a mean-field microkinetic model on r2SCAN+rVV10//rev-vdW-DF2 (worse than guessing on published processes) run on thermal ALD of PtSi on Si-terminated PtSi(011) (axes b < a < c) from Pt(CH3)2(cod), then Si2H6, doses: 10 Pa for 2 s then 100 Pa for 10 s, with 5 s purges, cod: 1,5-cyclooctadiene (remark: this model missed its lab check; growth from the precursor alone may be false; the model has no sink for the precursor's carbon, so any that stays limits growth; saturation is unsure, as dense layers rebuild the surface; no growth of PtSi, with solid SiC favoured; that may be false, as this functional puts deposition too far uphill; not yet steady) finished: net GPC (Pt, 100 °C) = 0.0052 atoms/nm², net GPC (Si, 100 °C) = 0.0052 atoms/nm², net GPC (Pt, 200 °C) = 0.0060 atoms/nm², net GPC (Si, 200 °C) = 0.0060 atoms/nm²